DFT results

At the r2SCAN meta-GGA level, EuFe2As2 (I4/mmm) shows a vibrational Helmholtz energy A_vib at 50 K of 28 meV per atom, a vibrational Helmholtz energy A_vib at 100 K of 23 meV per atom, a vibrational Helmholtz energy A_vib at 200 K of 1 meV per atom, a vibrational Helmholtz energy A_vib at 298 K of -32 meV per atom, a vibrational Helmholtz energy A_vib at 600 K of -175 meV per atom and a vibrational Helmholtz energy A_vib at 1000 K of -426 meV per atom.